Simulation summary

- CoAl2Se4 [P-3m1]: r²SCAN+rVV10 cell volume per atom 22.8 Å^3/atom
- LaYMgO4 [P21/c]: r²SCAN cell volume per atom 14.2 Å^3/atom